Simulation summary

At the r2SCAN level, Mg<sub>3</sub>Ni<sub>2</sub>Si (Fd-3m) shows a Re(ε) at 633 nm of -10 and an imaginary part of the dielectric constant at a wavelength of 633 nm of 28. According to r2SCAN, C<sub>4</sub>CaLa<sub>2</sub>Ru (C2/m) has a size of the La NMR quadrupolar coupling C<sub>Q</sub> of 61.3 MHz, a highest ν<sub>NQR</sub>(La) of 13.1 MHz, a zz component of the Ru electric-field-gradient tensor in its principal axis system of -23.6 ×10²¹ V/m², a Ru quadrupolar asymmetry parameter η<sub>Q</sub> of 0.16, a size of the Ru NMR quadrupolar coupling C<sub>Q</sub> of 262 MHz and a highest ν<sub>NQR</sub>(Ru) of 78.3 MHz. At the r2SCAN level, Ca13Pd2 (P-1) shows a calculated E<sub>gap</sub> of 0.00 eV. According to r2SCAN, BaO<sub>2</sub>Pt (Cmcm) has a r2SCAN E<sub>g</sub> w/o SOC of 1.09 eV.